DFT results

[r2SCAN] La2Mn3Si5 [P-1, #2]: volume per atom = 17.9 Å3/atom